KFeO3 (space group R-3m) / DFT (r2SCAN) / E_form: -1.29 eV per atom
RuOsTe4 (space group P2/m) / r2SCAN+SOC (remark: doubtful: it includes the strain energy of another functional's geometry) / E_form: -0.26 eV per atom
LaMo2Si2C (space group P4/mmm) / MACE-MPA-0 (machine-learned potential) / E_form: -0.52 eV per atom
ScMn2C2 (space group Fddd) / hybrid DFT (HSE06) / E_form: 0.35 eV per atom
Nb6Si3S3TeSe2 (space group P31m) / DFT (LDA) (remark: doubtful: it includes the strain energy of another functional's geometry) / E_form: -0.71 eV per atom
Sc5CoGa4 (space group P4/mmm) / DFT (r2SCAN) / E_form: -0.62 eV per atom
K2MgH4 (space group I4/mmm) / r2SCAN+rVV10 (remark: doubtful: it includes the strain energy of another functional's geometry) / E_form: -0.37 eV per atom
La4B2O4N (space group Cm) / SevenNet-l3i5 (machine-learned potential) / E_form: -2.30 eV per atom